First-principles data

Compound	Symmetry	observed	Functional	Result
zinc-blende ZnSe	F-43m	thermal conductivity 18 W/(m K) (300 K, CVD material)	PBEsol	average lattice thermal conductivity at 300 K 19.15 W/m-K; isotropic average of the lattice thermal conductivity tensor at 300 K in the absence of isotopic disorder 20.15 W/m-K
Y2ScGaN4 (yttrium scandium gallium nitride)	R-3m	-	PET-OMat-S (machine-learned potential)	second-order elastic constant C44 66.19 GPa; Poisson's ratio (Hill) 0.335; polycrystalline P-wave velocity 6.636 km/s; polycrystalline shear wave velocity 3.309 km/s; Debye characteristic temperature from elastic data 474.3 K